Simulation summary

SevenNet-l3i5 (machine-learned potential) predicts that MgAlFe2Ni4C2 in I4/mmm has a formation energy of -0.23 eV per atom.